DFT results

HfNiAuAl (space group P-3m1), (10-10) surface, 7.3 Å film / hybrid DFT (HSE06) / calculated band gap 0.00 eV